{"formula": "In3Se2", "sg": "R-3m", "xc": "r2SCAN+rVV10", "width of the photon-energy interval showing hyperbolic behaviour [eV]": 0.00, "CIELAB chroma C*_ab": 6, "color coordinate L*": 76, "colour coordinate a*": -5, "b*": -3, "smallest principal value of ħω_p [eV]": 3.60}